Simulation summary

According to DFT-r2SCAN, the (100) surface of MnTaV2O8 [Cmmm] (ending in 2 O over MnTaV2O4) has an isotropic surface stress f (tensile positive) of 4.0 N/m.